DFT results

Within DFT (LDA), Ir6Ge2Si [P-6] is found to have an electronic density of states near the Fermi level (within about 0.2 eV) of 0.958 states/eV per atom.